DFT results

- HfZrNb2N4 (space group Pmm2, no. 25): DFT-PBE (remark: doubtful: it includes the strain energy of another functional's geometry) alloy formation enthalpy from the P3m1 parent compounds ZrNbN2 and HfNbN2 0.537 meV/atom